Calculated properties

LaZnPS (space group R-3m), (11-20) slab, 10.8 Å thin film by HISS → calculated electronic band gap 2.2 eV
Pt4SSe6Te (space group P1), point defect Sb_S, 1 out of 4 by optB88-vdW (remark: doubtful: it includes the strain energy of another functional's geometry) → substitution energy 0.5 eV
Y2Ru4BCP2 (space group C2/m) by r2SCAN meta-GGA → volume per atom 15 A^3/atom
IrCo7Ni2 (space group C2/m) by HSE06 hybrid DFT → total magnetic moment per atom 1.6 μ_B/atom